trigonal GST-147, Ti_Ge, 1 of 4 replaced / PET-OMat-S (machine-learned potential) (remark: doubtful: it includes the strain energy of another functional's geometry) / substitution energy E_sub: -0.8 eV